DFT results

When Sc$_3$TiRh$_4$ (space group P4/mmm) is calculated with DFT-r2SCAN, the colour CIELAB (L*) is 71, the colour CIELAB (a*) is 7, the colour CIELAB (b*) is 6 and the colour CIELAB (C*) is 9.
When Ti2Ga3Al4 (space group C2/m) is calculated with DFT-r2SCAN, the colour CIELAB (L*) is 81, the colour CIELAB (a*) is 1, the colour CIELAB (b*) is 2 and the colour CIELAB (C*) is 2.
We ran DFT-r2SCAN on V$_2$AsN (space group P6$_3$/mmc) and found that its colour CIELAB (L*) is 81, its colour CIELAB (a*) is -3, its colour CIELAB (b*) is 6 and its colour CIELAB (C*) is 7.
When K$_4$IrH$_6$ (space group Im$\bar{3}$m) is calculated with DFT-r2SCAN, the colour CIELAB (L*) is 16, the colour CIELAB (a*) is -1, the colour CIELAB (b*) is -19 and the colour CIELAB (C*) is 19.